Calculated properties

reaction Ru(PhEt)(chd)* + O* → Ru(cyclo[C(CHCH3)CHCHCHCHCH])(chd)* + OH* on Ru(10-11), PhEt: ethylbenzene, chd: 1,3-cyclohexadiene by harmonic transition-state theory on optB88-vdW//rev-vdW-DF2 (remark: the same calculation in rev-vdW-DF2 missed its lab check on barriers) -> log10 of the forward rate constant in s⁻¹ at 200 °C, per site at unit coverages -2.6, log10 of the forward rate constant in s⁻¹ at 300 °C, per site at unit coverages 0.2, log10 of the forward rate constant in s⁻¹ at 400 °C, per site at unit coverages 2.1, log₁₀(k_−1/s⁻¹), reverse step, per site with θ = 1 for each reacting adsorbate, T = 300 °C -24.0
reaction Ir(cod)(Cp)* + O* → Ir(Cp)* + cyclo[CH(O)CH2CH2CHCHCH2CH2CH]* on Ir(111), cod: 1,5-cyclooctadiene by harmonic transition-state theory on RPBE//rev-vdW-DF2 (remark: the path may rise further; only an estimate, as no saddle converged) -> log10 of the forward rate constant in s⁻¹ at 200 °C, per site at unit coverages 12.7, log10 of the forward rate constant in s⁻¹ at 300 °C, per site at unit coverages 12.7, log10 of the forward rate constant in s⁻¹ at 400 °C, per site at unit coverages 12.7, log₁₀(k_−1/s⁻¹), reverse step, per site with θ = 1 for each reacting adsorbate, T = 300 °C 4.5